Simulation summary

VMo3Se5Te3 in P3m1, No. 156 by PBEsol+DMFT -> largest long-lived d-shell local moment in the paramagnetic state 1.041 μ_B, max. instantaneous d moment 2.144 μ_B, quasiparticle mass enhancement 1/Z 1.708